First-principles data

| Compound | Space group | Method | DOS near E_F (about ±0.2 eV) [states/eV per atom] | Spin polarization near the Fermi level [%] | Maximum local spin moment [Bohr magnetons] |
|---|---|---|---|---|---|
| Ta5Mn4Co | P4/mmm | OFR2 | 0.315 | 30.54 | 1.397 |